compound	system	method	remark	result
bare W(110)	reaction SiH2I2 → SiH2I* + I* at a full inhibitor layer of butanethiol (bound by BuSH → C4H9* + S* + ½ H2; 2.7 per nm²), less one molecule per cell,, 1.48 nm² cell, gas at 10 Pa	transition-state theory on optB88-vdW//r2SCAN+rVV10	not checked against measurements; the product can fall back, so it assumes a further step that takes 1 s; with estimated vibrations	base-10 logarithm of the per-site net rate in s⁻¹ at 250 °C, assuming no competing reactions 0.4; base-10 logarithm of the per-site net rate in s⁻¹ at 400 °C, assuming no competing reactions 0.3; base-10 logarithm of the per-site net rate in s⁻¹ at 550 °C, assuming no competing reactions 0.3
bare Ru(0001) surface	reaction Ru(acac)2(CO)2 → Ru(acac)2(CO)* + CO* (Ru(acac)2(CO)2 = bis(acetylacetonato)dicarbonylruthenium), 1.57 nm² cell, gas at 10 Pa	transition-state theory on rev-vdW-DF2//r2SCAN+rVV10	this method missed its lab check on sticking probabilities; the adsorbed molecule has a nearly broken bond; the product can fall back, so it assumes a further step that takes 1 s	base-10 logarithm of the per-site net rate in s⁻¹ at 150 °C, assuming no competing reactions 0.6; base-10 logarithm of the per-site net rate in s⁻¹ at 250 °C, assuming no competing reactions 0.7; base-10 logarithm of the per-site net rate in s⁻¹ at 350 °C, assuming no competing reactions 0.8; base-10 logarithm of the per-site net rate in s⁻¹ at 450 °C, assuming no competing reactions 0.9
amorphous SiO2 with 4.1 OH per 100 Å² of surface	reaction O-H* + AlMe2(OiPr) → O-AlMe(OiPr)* + CH4 (AlMe2(OiPr) = isopropoxodimethylaluminium) at a full inhibitor layer of (dimethylamino)trimethylsilane (bound by SiMe3(NMe2) + H* → SiC3H9* + C2H7N; 2.8 per nm²), 1.45 nm² cell, gas at 10 Pa	transition-state theory on ωB97M-V//r2SCAN+rVV10	not checked against measurements; one patch of a glass that a learned potential made; the slab has a lower form; with estimated vibrations	base-10 logarithm of the per-site net rate in s⁻¹ at 150 °C, assuming no competing reactions -6.2; base-10 logarithm of the per-site net rate in s⁻¹ at 250 °C, assuming no competing reactions -5.8; base-10 logarithm of the per-site net rate in s⁻¹ at 350 °C, assuming no competing reactions -5.5
bare Cu(111)	reaction HfCp(NMe2)3 → C11H22HfN3* + H* (by C-H scission; HfCp(NMe2)3 = (cyclopentadienyl)tris(dimethylamido)hafnium) at a full inhibitor layer of hexafluoroacetylacetone (enol) (bound by Hhfac → C5HO2F6* + ½ H2; 2.7 per nm²), 1.48 nm² cell, gas at 10 Pa	transition-state theory on rev-vdW-DF2//r2SCAN+rVV10	not checked against measurements; a product has no bond to the surface, and might desorb; an unconfirmed saddle; assumes that the H is carried off; the inhibitors move aside, over an unknown barrier; with estimated vibrations	base-10 logarithm of the per-site net rate in s⁻¹ at 150 °C, assuming no competing reactions -13.1; base-10 logarithm of the per-site net rate in s⁻¹ at 250 °C, assuming no competing reactions -11.1; base-10 logarithm of the per-site net rate in s⁻¹ at 350 °C, assuming no competing reactions -9.7
amorphous InGaZnO4 with 6.9 OH per nm²	reaction Hf(NMe2)4 → Hf(NMe2)3* + NMe2* (Hf(NMe2)4 = tetrakis(dimethylamido)hafnium), 1.16 nm² cell, gas at 10 Pa	transition-state theory on optB88-vdW//r2SCAN+rVV10	r2SCAN+rVV10 missed its lab check on sticking probabilities; a lower, reacted state exists; crowded by its periodic images; one patch of a glass that a learned potential made; the product can fall back, so it assumes a further step that takes 1 s; the saddle may be that of another motion; the slab has a lower form; with estimated vibrations	base-10 logarithm of the per-site net rate in s⁻¹ at 150 °C, assuming no competing reactions -10.2; base-10 logarithm of the per-site net rate in s⁻¹ at 250 °C, assuming no competing reactions -8.4; base-10 logarithm of the per-site net rate in s⁻¹ at 350 °C, assuming no competing reactions -7.1; base-10 logarithm of the per-site net rate in s⁻¹ at 450 °C, assuming no competing reactions -6.5
clean TiN (100) facet	reaction [C2H6N]* + RuCp2 → C5H5* + [C2H6N]Ru(C5H5) (RuCp2 = bis(cyclopentadienyl)ruthenium) at a full inhibitor layer of bis(dimethylamino)dimethylsilane (bound by SiMe2(NMe2)2 → SiC4H12N* + C2H6N*; 1.1 per nm²), less one molecule per cell,, 1.78 nm² cell, gas at 10 Pa	transition-state theory on optB88-vdW//r2SCAN+rVV10	not checked against measurements; from a constrained structure, not a true saddle; the final products' energy is unknown; with estimated vibrations	base-10 logarithm of the per-site net rate in s⁻¹ at 150 °C, assuming no competing reactions -39.1; base-10 logarithm of the per-site net rate in s⁻¹ at 250 °C, assuming no competing reactions -31.6; base-10 logarithm of the per-site net rate in s⁻¹ at 350 °C, assuming no competing reactions -26.4
amorphous Al2O3 with 7.2 OH per 100 Å² of surface	reaction C6H6O3P* + H* → PhPO3H2 at a full inhibitor layer of phenylphosphonic acid (bound by PhPO3H2 + OH* → PC6H6O3* + H2O; 3.6 per nm²), 1.11 nm² cell	transition-state theory on r2SCAN+rVV10	this method missed its lab check on layers' densities and losses; one patch of a glass that a learned potential made; other bonds change too; the loss may only thin the layer; the saddle may be that of another motion; the slab has a lower form; with estimated vibrations	base-10 logarithm of the per-site net rate in s⁻¹ at 150 °C, assuming no competing reactions -32.1; base-10 logarithm of the per-site net rate in s⁻¹ at 250 °C, assuming no competing reactions -22.5; base-10 logarithm of the per-site net rate in s⁻¹ at 350 °C, assuming no competing reactions -16.0; base-10 logarithm of the per-site net rate in s⁻¹ at 450 °C, assuming no competing reactions -11.3
amorphous Si3N4 with 4.3×10¹⁴ cm⁻² NH2 and 4.3×10¹⁴ cm⁻² NH	reaction N-H* + MoCl5 → N-MoCl4* + HCl at a full inhibitor layer of HCOOH (bound by HCOOH + NH2* → CHO2* + NH3; 4.3 per nm²), 1.16 nm² cell, gas at 10 Pa	transition-state theory on r2SCAN+rVV10	not checked against measurements; its edge-sharing tetrahedra may be unusually reactive; one patch of a glass that a learned potential made; the slab has a lower form; with estimated vibrations	base-10 logarithm of the per-site net rate in s⁻¹ at 250 °C, assuming no competing reactions -1.9; base-10 logarithm of the per-site net rate in s⁻¹ at 400 °C, assuming no competing reactions -1.6; base-10 logarithm of the per-site net rate in s⁻¹ at 550 °C, assuming no competing reactions -1.4
amorphous WO3 with 4.1 OH per nm² (a model of tungsten's native oxide)	reaction Hf(NMe2)4 → HfC8H24N4(H2)* (in which the surface's O-H bond parts, with what it took from the surface in brackets; Hf(NMe2)4 = tetrakis(dimethylamido)hafnium), 1.46 nm² cell, gas at 10 Pa	transition-state theory on optB88-vdW//r2SCAN+rVV10	r2SCAN+rVV10 missed its lab check on sticking probabilities; no saddle was found; one patch of a glass that a learned potential made; the product can fall back, so it assumes a further step that takes 1 s	base-10 logarithm of the per-site net rate in s⁻¹ at 150 °C, assuming no competing reactions 4.1; base-10 logarithm of the per-site net rate in s⁻¹ at 250 °C, assuming no competing reactions 4.1; base-10 logarithm of the per-site net rate in s⁻¹ at 350 °C, assuming no competing reactions 4.0; base-10 logarithm of the per-site net rate in s⁻¹ at 450 °C, assuming no competing reactions 3.7
hydroxylated monoclinic ZrO2(-111), with 4.5 bridging OH per nm²	reaction O-H* + HfCl4 → O-HfCl3* + HCl at a full inhibitor layer of aniline (bound by aniline + OH* → C6H6N* + H2O; 2.3 per nm²), less one molecule per cell,, 1.33 nm² cell, gas at 10 Pa	transition-state theory on ωB97M-V//r2SCAN+rVV10	not checked against measurements; from a constrained structure, not a true saddle; the separated products may be too high; the true top may be higher; with estimated vibrations	base-10 logarithm of the per-site net rate in s⁻¹ at 150 °C, assuming no competing reactions 0.0; base-10 logarithm of the per-site net rate in s⁻¹ at 250 °C, assuming no competing reactions 2.5; base-10 logarithm of the per-site net rate in s⁻¹ at 350 °C, assuming no competing reactions 3.8
amorphous Ta2O5 with 4.7 OH per 100 Å² of surface	reaction O-H* + Hf(MeCp)2Me2 → O-Hf(MeCp)Me2* + MeCpH (Hf(MeCp)2Me2 = dimethylbis(methylcyclopentadienyl)hafnium), 1.27 nm² cell, gas at 10 Pa	transition-state theory on ωB97M-V//r2SCAN+rVV10	r2SCAN+rVV10 missed its lab check on sticking probabilities; one patch of a glass that a learned potential made; the slab has a lower form; with estimated vibrations	base-10 logarithm of the per-site net rate in s⁻¹ at 150 °C, assuming no competing reactions -5.8; base-10 logarithm of the per-site net rate in s⁻¹ at 250 °C, assuming no competing reactions -3.2; base-10 logarithm of the per-site net rate in s⁻¹ at 350 °C, assuming no competing reactions -3.0; base-10 logarithm of the per-site net rate in s⁻¹ at 450 °C, assuming no competing reactions -2.9
bare Mo(110) surface	reaction MoCl5 → MoCl4* + Cl* at a full inhibitor layer of C6H6 (bound by C6H6 → C6H5* + ½ H2; 2.6 per nm²), less one molecule per cell,, 1.54 nm² cell, gas at 10 Pa	transition-state theory on optB88-vdW//r2SCAN+rVV10	not checked against measurements; no saddle was found; the product can fall back, so it assumes a further step that takes 1 s; the products lie above the transition state; with estimated vibrations	base-10 logarithm of the per-site net rate in s⁻¹ at 250 °C, assuming no competing reactions -2.5; base-10 logarithm of the per-site net rate in s⁻¹ at 400 °C, assuming no competing reactions -1.9; base-10 logarithm of the per-site net rate in s⁻¹ at 550 °C, assuming no competing reactions -1.6
amorphous MoO3 with 4.1 OH per nm² (a model of molybdenum's native oxide)	reaction [C6H6N]* + MoCl5 → Cl* + [C6H6N]MoCl4 at a full inhibitor layer of aniline (bound by aniline + OH* → C6H6N* + H2O; 2.7 per nm²), less one molecule per cell,, 1.46 nm² cell, gas at 10 Pa	transition-state theory on rev-vdW-DF2//r2SCAN+rVV10	not checked against measurements; a structure isn't fully relaxed; an inhibitor lifts off the surface, over an unknown barrier; from a constrained structure, not a true saddle; its electronic state is in doubt; one patch of a glass that a learned potential made; with estimated vibrations	base-10 logarithm of the per-site net rate in s⁻¹ at 250 °C, assuming no competing reactions 2.5; base-10 logarithm of the per-site net rate in s⁻¹ at 400 °C, assuming no competing reactions 2.9; base-10 logarithm of the per-site net rate in s⁻¹ at 550 °C, assuming no competing reactions 2.4
Si0.5Ge0.5(100)-p(2×2) (bare surface, buckled dimers)	reaction BCl3 → BCl2* + Cl*, 1.22 nm² cell, gas at 10 Pa	transition-state theory on HSE06-D3(BJ)//r2SCAN+rVV10	r2SCAN+rVV10 missed its lab check on sticking probabilities; no saddle was found; one random arrangement of the alloy; the product can fall back, so it assumes a further step that takes 1 s	base-10 logarithm of the per-site net rate in s⁻¹ at 150 °C, assuming no competing reactions 4.4; base-10 logarithm of the per-site net rate in s⁻¹ at 250 °C, assuming no competing reactions 4.3; base-10 logarithm of the per-site net rate in s⁻¹ at 350 °C, assuming no competing reactions 3.8; base-10 logarithm of the per-site net rate in s⁻¹ at 450 °C, assuming no competing reactions 1.8
amorphous HfO2 with 6.7 OH per 100 Å² of surface	reaction O-H* + HfCpCl3 → O-HfCl3* + CpH (HfCpCl3 = trichloro(cyclopentadienyl)hafnium) at a full inhibitor layer of bis(dimethylamino)dimethylsilane (bound by SiMe2(NMe2)2 + H* → SiC4H12N* + C2H7N; 1.7 per nm²), 1.19 nm² cell, gas at 10 Pa	transition-state theory on r2SCAN+rVV10	not checked against measurements; one patch of a glass that a learned potential made; with estimated vibrations	base-10 logarithm of the per-site net rate in s⁻¹ at 150 °C, assuming no competing reactions -9.4; base-10 logarithm of the per-site net rate in s⁻¹ at 250 °C, assuming no competing reactions -8.0; base-10 logarithm of the per-site net rate in s⁻¹ at 350 °C, assuming no competing reactions -7.0
bare C54-TiSi2(001)	reaction MoOF4 → MoOF3* + F*, 1.57 nm² cell, gas at 10 Pa	transition-state theory on optB88-vdW//r2SCAN+rVV10	r2SCAN+rVV10 missed its lab check on sticking probabilities; a lower, reacted state exists; an upper limit; its electronic state is in doubt; no saddle was found; other bonds change too; the slab has a lower form	base-10 logarithm of the per-site net rate in s⁻¹ at 150 °C, assuming no competing reactions 4.3; base-10 logarithm of the per-site net rate in s⁻¹ at 250 °C, assuming no competing reactions 4.2; base-10 logarithm of the per-site net rate in s⁻¹ at 350 °C, assuming no competing reactions 4.2; base-10 logarithm of the per-site net rate in s⁻¹ at 450 °C, assuming no competing reactions 4.2